Within PBEsol+SOC, the (100) face of CeTiGe (I4/mmm) (film 4.0 angstroms in thickness) is found to have a magnetic moment of 0.63 μB per atom.

Within vdW-DF3-opt1, the (0001) face of Cu3In2 (P-3m1) (film 10.8 angstroms in thickness) is found to have a work function of 4.30 eV.

A neutral Ge vacancy (site 4 of 5) in Sn3Ge5 (Cm) (32-atom cell, Ge-rich) was studied in DFT (PBEsol), where its formation energy equals 1.29 eV.

Within SOGGA, the (100) face of SrMg2PtIn (I4mm) (film 13.1 angstroms in thickness) is found to have a density of states within about 0.2 eV of the Fermi level of 0.559 states/eV per atom.

Within DFT (r2SCAN), an arsenic dopant on a sulfur site (AsS) in Na2CoS2 (Ibam) (site fraction 1/12) is found to have a density of states within about 0.4 eV of the Fermi level of 0.192 states/eV per atom, a spin polarisation near the Fermi level of -62.01 %, a net spin moment of the cell of 19 μB and a largest spin moment on one atom of 2.468 μB.

Within r2SCAN+rVV10, the (11-20) surface of CrAlF6 (R-3) (5.0 Å film) is found to have an electron affinity of 6.39 eV.

Mn27Co2 (Cm) (close pair) was studied in DFT (r2SCAN) (remark: doubtful), where its shortest distance between the two Co atoms equals 2.825 Å.

Within DFT (r2SCAN), the (10-10) face of Sc2TiB6 (P6/mmm) (film 4.6 angstroms in thickness) is found to have a density of states within about 0.2 eV of the Fermi level of 0.343 states/eV per atom.

Within revPBE0, Rb2CuF5 (P4/mmm) (remark: doubtful) is found to have a calculated widest gap near the Fermi level of 4.331 eV.

Within DFT (PBEsol), Hf4NiAl (P4/mcc) is found to have a formation energy of -0.29 eV per atom.

Within hybrid DFT (HSE06), a neutral vacant arsenic site (VAs) in Ca6NiAs2 (P-62m) (relative to the pure elements, supercell of 27 atoms) (remark: doubtful: it includes the strain energy of another functional's geometry) is found to have a formation energy of 3.43 eV.

Within DFT (PBEsol), CoPd4Al5 (P4/mmm) is found to have a lattice constant a of 2.957 Å, a lattice constant c of 15.48 Å, a density of 7.601 g/cm³, a mean distance to the nearest neighbour of 2.587 Å and a shortest distance between two atoms of 2.490 Å.

Within DFT (r2SCAN), a ruthenium dopant on a tantalum site (RuTa) (site 2 of 2) in 4Hb-tantalum diselenide (P63/mmc) (site fraction 1/12) (remark: doubtful: it includes the strain energy of another functional's geometry) is found to have a substitution energy of 0.81 eV.

Within DFT (PBEsol), CoNi2Cu4 (Immm) is found to have a magnetic moment of 0.30 μB per atom.

Within DFT (PBEsol), the (110) surface of CaPtAs (Pmc21) (3.9 Å film) is found to have an ionization energy of 2.80 eV.

Within DFT (PBEsol), an antimony dopant on a phosphorus site (SbP) (4-fold site) in Sr2Cu4GeP3 (P-4m2) (site fraction 1/12) is found to have a density of states within about 0.4 eV of the Fermi level of 0.293 states/eV per atom.

Within SOGGA, a neutral vacant phosphorus site (VP) (next to 2 Al and 2 In) in In2GaAl3P6 (C2) (relative to the pure elements, supercell of 36 atoms) (remark: doubtful: it includes the strain energy of another functional's geometry) is found to have a formation energy of 2.91 eV.

Within DFT (PBEsol), the (110) face of CsKAgSb (Ama2) (film 7.7 angstroms in thickness) is found to have a calculated band gap of 0.00 eV.

Within DFT (PBEsol), an ultrathin sheet of Pb4S2TeSe (remark: doubtful) is found to have an electron affinity of 3.16 eV.

Within DFT (PBEsol), Cd substituting for Zn in LaAuZnAs2 (P3m1) (1 in 9) is found to have a substitution energy of -0.01 eV.

Zr3Ir2RhGa3 (P-62m) was studied in hybrid DFT (HSE06), where its calculated band gap equals 0.00 eV.

A niobium dopant on a titanium site (NbTi) in Ti2WAl (Fm-3m) (site fraction 1/16) was studied in DFT (r2SCAN), where its substitution energy equals 0.17 eV.

Pb substituting for As (site 2 of 2) in monoclinic As2Se3 (P21/c) (1 in 16) was studied in vdW-DF-cx (remark: doubtful: it includes the strain energy of another functional's geometry), where its substitution energy equals -0.04 eV.

A neutral vacant arsenic site (VAs) (site 1 of 5) in InAl7PAs7 (Cm) (relative to the pure elements, supercell of 32 atoms) was studied in DFT (LDA) (remark: doubtful: it includes the strain energy of another functional's geometry), where its formation energy equals 3.99 eV.